| Crystal | Symmetry | System | Functional | Result |
|---|---|---|---|---|
| GaAlIn2Ni12 | I4/mmm | -1.6% biaxial strain in the (001) plane | PBEsol | net magnetic moment μ 0.17 Bohr magnetons per atom |
| α-CO | - | - | r²SCAN+rVV10 | volume per atom 19.2 Å^3/atom |